First-principles data

We ran HSE06 on r²SCAN+rVV10 geometries on an Sc_Ga + O_N complex at the (10-10)-plane 180° domain wall in wurtzite GaN (zigzag inversion domain boundary (IDB*), charge state q = +1, defect at fractional coordinates (0.333, 0.667, 0) and (-0.333, 0.333, 0) of the non-polar parent cell, one defect per 99 Å² of wall, planar wall motion) (remark: not checked against measurements) and found that its barrier for the same area of wall without the defect is 3.425 eV.
We ran RPBE//rev-vdW-DF2 on CH<sub>3</sub>C(C)C(CH)O_ads on ruthenium (0001) (remark: the same calculation in rev-vdW-DF2 missed its lab check) and found that its formation energy (against CH4(g), H2O(g) and H2(g)) is 6.33 eV.